DFT results

We ran HISS on N occupying the oxygen site in a-InGaZnO4 cooled from the melt at 270 K/ps (at an O site originally bonded to Zn at 1.87 Å, Zn at 1.98 Å, In at 2.08 Å, In at 2.22 Å, Fermi level at the conduction band minimum, against ½N2 and ½O2) (remark: a learned potential made the glass; not checked against measurements, and a related check on crystals missed; one site in one model) and found that its formation energy (charge -1) is 3.70 eV.